a-SiO₂ (4.1 OH/nm²), reaction [C11H19O2]* + Mo(CO)6 → [C11H19O2]Mo(CO)5* + CO at a full inhibitor layer of 2,2,6,6-tetramethyl-3,5-heptanedione (enol) (bound by Hthd + OH* → C11H19O2* + H2O; 1.4 per nm²), 1.45 nm² cell, gas at 10 Pa; transition-state theory on rev-vdW-DF2//r2SCAN+rVV10 (remark: not checked against measurements; an unconfirmed saddle; one patch of a glass that a learned potential made; the reference layer relaxed to a lower form; the slab has a lower form; with estimated vibrations); log10(k/s⁻¹) from the adsorbed state at 250 °C -7.3
a-Al₂O₃ (7.2 OH/nm²), reaction C4H12NSi* + H2 → C4H13NSi + H* at a full inhibitor layer of bis(dimethylamino)dimethylsilane (bound by SiMe2(NMe2)2 + H* → SiC4H12N* + C2H7N; 1.8 per nm²), 1.11 nm² cell, gas at 10 Pa; transition-state theory on rev-vdW-DF2//r2SCAN+rVV10 (remark: r2SCAN+rVV10 missed its lab check on layers' densities and losses; one patch of a glass that a learned potential made; the slab has a lower form; with estimated vibrations); log10(k/s⁻¹) from the adsorbed state at 250 °C -10.7